First-principles data

Calculations on an O vacancy with two H inside, in non-crystalline InGaZnO4 (site-averaged) with DD-PBE0 (remark: a learned potential made the glass; not checked against measurements; a larger cell would probably lower r2SCAN's barrier at some sites) yield a minimum elementary-step reaction barrier from two metal-coordinated H to H2 (defect charge 0) of 1.36 eV.